Li2PbIn [P4/mmm, no. 123]; PET-OMAD-S (machine-learned potential); energy of formation: -0.30 eV/atom
HfWCSi [R3m, no. 160], -2% strain applied along the [1-100] axis; PBEsol; lattice constant a: 3.146 Å; lattice constant c: 19.24 Å; density: 12.02 g/cm³; mean distance to the nearest neighbour: 2.262 Å; shortest distance from Si to its first shell of neighbours: 2.603 Å; longest distance from Si to its first shell of neighbours: 2.849 Å